At the DFT (LDA) level, a neutral missing germanium atom (site 6 of 6) in Ge3Si in P3m1, #156 (32-atom supercell, Ge-rich conditions) (remark: doubtful) shows an energy of formation of 2.37 eV. According to DFT-PBE, a neutral hydrogen interstitial defect in TaSiAs in P4/nmm, #129 (24-atom cell, chemical potentials of the pure elements) has an energy of formation of 1.30 eV. According to DFT (r2SCAN), a neutral Sn vacancy (next to 4 Al, 1 Ga and 4 Mn) in Mn2GaAlSn2 in P4mm (24-atom cell, from the pure elements) has an energy of formation of 1.78 eV. At the DFT-PBEsol level, a neutral missing silicon atom in Ni3RuSi8 (nickel ruthenium silicide) in Pm-3m, #221 (24-atom cell, chemical potentials of the pure elements) shows an energy of formation of 2.13 eV. At the MACE-MPA-0+D3(BJ) (machine-learned potential) level, a neutral missing nitrogen atom (next to 3 Sc and 3 Y) in YScAlN3 (yttrium scandium aluminum nitride) in P3m1, #156 (24-atom cell, chemical potentials of the pure elements) shows an energy of formation of 3.82 eV. At the DFT-PBEsol level, a neutral missing hydrogen atom in AlSnN2H in P-6m2, #187 (30-atom cell, chemical potentials of the pure elements) shows an energy of formation of 0.48 eV. At the DFT-PBEsol level, a neutral hydrogen interstitial defect in K2RuMoO6 (potassium ruthenium molybdenum oxide) in P4/mmm, #123 (30-atom cell, chemical potentials of the pure elements) (remark: doubtful: it includes the strain energy of another functional's geometry) shows an energy of formation of -0.21 eV. According to DFT-PBE, a neutral missing silicon atom in ZrSiC2 in Pmc21, #26 (32-atom cell, chemical potentials of the pure elements) has an energy of formation of 3.87 eV. According to DFT-PBEsol, a neutral missing molybdenum atom in hexagonal Laves phase Be2Mo (36-atom supercell, Be-rich conditions) has an energy of formation of 3.11 eV. According to MACE-MPA-0 (machine-learned potential), a neutral Mo interstitial in MoSeTe in P63mc (24-atom cell, from the pure elements) (remark: doubtful: it includes the strain energy of another functional's geometry) has an energy of formation of 2.28 eV. At the DFT-PBEsol level, neutral interstitial germanium in SnGe10Si in Pm, #6 (24-atom cell, chemical potentials of the pure elements) (remark: doubtful: it includes the strain energy of another functional's geometry) shows an energy of formation of 2.69 eV. According to DFT (r2SCAN), a neutral missing magnesium atom (site 3 of 3) in Mg3Zn5O8 (magnesium zinc oxide) in P3m1, #156 (48-atom cell, chemical potentials of the pure elements) (remark: doubtful: it includes the strain energy of another functional's geometry) has an energy of formation of 9.05 eV. According to r2SCAN+D3(BJ), neutral interstitial germanium in SnGeS4 in P3m1, #156 (24-atom cell, chemical potentials of the pure elements) has an energy of formation of 0.60 eV. At the DFT-PBE level, neutral interstitial barium in B1 BaS (32-atom supercell, Ba-rich conditions) shows an energy of formation of 3.17 eV. At the DFT-PBEsol level, a neutral missing silicon atom in MgSiO3 in C2/m, #12 (30-atom cell, chemical potentials of the pure elements) shows an energy of formation of 10.93 eV. At the DFT (LDA) level, a neutral Y vacancy (site 1 of 2) in Y2TaNbO8 in C2 (24-atom cell, from the pure elements) (remark: doubtful: it includes the strain energy of another functional's geometry) shows an energy of formation of 15.59 eV. At the MACE-MPA-0 (machine-learned potential) level, a neutral missing selenium atom in GeSe2 in I-42d, #122 (24-atom supercell, Ge-rich conditions) shows an energy of formation of 0.80 eV. According to SevenNet-0 (machine-learned potential), a neutral Pt-on-Ni antisite in MoPtNi in Imm2 (27-atom cell, from the pure elements) has an energy of formation of -0.10 eV. According to MACE-MPA-0 (machine-learned potential), a neutral missing oxygen atom (site 2 of 2) in Li3Al2GaO6 (lithium aluminum gallium oxide) in C2/m, #12 (48-atom cell, chemical potentials of the pure elements) has an energy of formation of 6.60 eV. According to MACE-MPA-0 (machine-learned potential), a neutral missing selenium atom in Cd2SSe in R3m, #160 (28-atom cell, chemical potentials of the pure elements) has an energy of formation of 2.43 eV. According to DFT-PBEsol, a neutral missing nitrogen atom (next to 1 Hf and 5 Zr) in HfZr3NbN5 (hafnium zirconium niobium nitride) in Cm, #8 (30-atom cell, chemical potentials of the pure elements) has an energy of formation of 3.60 eV. At the DFT-PBEsol level, a neutral Sn interstitial in Si3Ge2Sn in P3m1 (under +1% of biaxial strain in the (0001) plane (on the ordered crystal's own axes), 24-atom cell, from the pure elements) shows an energy of formation of 2.93 eV. At the PET-OMat-S (machine-learned potential) level, a neutral tin-on-silicon antisite (next to 1 Si and 3 Sn) in SnSi4C in P3m1, #156 (24-atom supercell, -1.6% in-plane biaxial strain, (0001)-oriented in the ordered crystal's frame, pure-element reservoirs) shows an energy of formation of 0.70 eV. At the optB88-vdW level, a neutral tellurium-on-molybdenum antisite in WMoS3Te in P3m1, #156 (24-atom cell, chemical potentials of the pure elements) shows an energy of formation of 4.96 eV. According to MACE-MPA-0 (machine-learned potential), a neutral boron interstitial defect in Ba2Pd7Hg3O14 (barium palladium mercury oxide) in C2/m, #12 (26-atom cell, chemical potentials of the pure elements) has an energy of formation of -2.08 eV. At the PBE+D3(BJ) level, a neutral Mo vacancy (site 2 of 4) in Mo4S5Se3 in P3m1 (36-atom cell, from the pure elements) shows an energy of formation of 5.19 eV. At the DFT (r2SCAN) level, a neutral In-on-Al antisite in InGa2AlO6 in R3 (40-atom cell, from the pure elements) shows an energy of formation of 4.33 eV. At the TPSS level, a neutral missing aluminum atom (site 2 of 5) in GaAl5N6 (gallium aluminum nitride) in Cm, #8 (36-atom cell, chemical potentials of the pure elements) (remark: doubtful: it includes the strain energy of another functional's geometry) shows an energy of formation of 9.10 eV. At the DFT (r2SCAN) level, a neutral H interstitial in Cd2HgS2Se in P3m1 (24-atom cell, from the pure elements) (remark: doubtful: it includes the strain energy of another functional's geometry) shows an energy of formation of 0.92 eV. At the PET-OMat-S (machine-learned potential) level, a neutral carbon interstitial defect in L12 Ni3Pt (32-atom supercell, Pt-rich conditions) shows an energy of formation of 0.46 eV. According to PET-OMat-S (machine-learned potential), a neutral missing phosphorus atom (site 2 of 2) in In5P2AsSb2 in Cm, #8 (30-atom cell, chemical potentials of the pure elements) has an energy of formation of 2.03 eV. According to PBEsol+D3, a neutral missing antimony atom in Al2AsSb in P3m1, #156 (36-atom cell, chemical potentials of the pure elements) (remark: doubtful: it includes the strain energy of another functional's geometry) has an energy of formation of 3.08 eV.